Computed values

* SrAu2SnSe4 (strontium gold tin selenide) [I222]: r2SCAN+rVV10 B/G 3.37, longitudinal sound velocity 2.50 km s⁻¹, speed of sound (transverse waves) 1.15 km s⁻¹, Debye-averaged speed of sound 1.30 km s⁻¹, Debye characteristic temperature 128 K, κL,min 0.29 W/(m·K)
* Co3TeO8 [P63mc]: r2SCAN+U shifted to the HSE06 gap ordinary-ray index of refraction at a wavelength of 589 nm 2.44, refractive index along the c axis at 589 nm 2.75
* ZrFe6Sn6 [P6/mmm], 119Sn Mössbauer spectrum: r²SCAN site-averaged isomer shift δIS (CaSnO3 or SnO2 reference) 1.73 mm/s
* Ba2Zn2P2O [C2/m]: r²SCAN electron m* (∥ b) 0.16 m_0, effective electron mass at 12° to the c direction 0.59 m_0, electron effective mass m* along a direction tilted 12° from the reciprocal axis a* 0.89 m_0
* CaZn5Ga2 [Immm]: r²SCAN formation energy -0.2 eV per atom
* Ag3Zn2Ga2 intermetallic [C2/m]: r²SCAN formation energy 0.0 eV per atom
* NiSbO4 [I4_1md]: r2SCAN+U net magnetic moment μ 0.2 μ_B/atom
* Ag2NiCl4 [Cmmm]: r2SCAN+U average electron effective mass 5.80 m_0